Computed values

calcium difluoride (space group #225), nearest-neighbor O_F–Na_Ca pair; HSE06 hybrid DFT (remark: shallow levels aren't counted); highest stable charge 2 e; lowest stable charge -2 e
zinc blende cadmium(II) telluride, nearest-neighbor In_Cd–Ga_Cd pair; HSE06 hybrid DFT (remark: shallow levels aren't counted); highest stable charge 2 e; lowest stable charge 0 e